We ran r2SCAN on Ni$_{2}$TaSi (space group P2$_{1}$) and found that its ρ is 11.03 g/cm3, its formation energy with respect to competing phases is 45 meV per atom, its atomisation energy per atom is 6.07 eV atom⁻¹ and its N(E$_{F}$) is 0.57 per eV per atom.

When HgCd$_{2}$BeTe$_{4}$ (space group Pmc2$_{1}$) is calculated with r²SCAN+rVV10, the ρ is 6.32 g/cm3, the formation energy with respect to competing phases is 16 meV per atom and the atomisation energy per atom is 2.56 eV atom⁻¹.

When K2VO(SeO4)2 (space group P212121) is calculated with r²SCAN+U+rVV10, the ρ is 3.30 g/cm3 and the formation energy with respect to competing phases is 21 meV per atom.

We ran r2SCAN on Mn$_{8}$CuAl$_{3}$B$_{8}$ (space group P2/m) and found that its ρ is 5.76 g/cm3, its formation energy with respect to competing phases is 59 meV per atom, its atomisation energy per atom is 4.85 eV atom⁻¹ and its N(E$_{F}$) is 0.40 per eV per atom.